surface-hydroxylated (0001) α-Al₂O₃ (areal density of bridging OH = 15.3 nm⁻²), Cr atom (in C5CrO5; bonded to 5 C, and to O of the surface) of the adsorbed product of the step Cr(CO)6 → Cr(CO)5* + CO, coverage 0.73 per nm² | HSE06 ΔSCF on r2SCAN+rVV10 geometries (remark: its lab check passed, but had no case like this; its calibration, in a metal, may not carry over; the product may have lower forms; less sure for a transition metal in a compound) | core-level Cr 2p3/2 binding energy (from the vacuum level of the adsorbate-free surface, calibrated to one measured line) 579.65 eV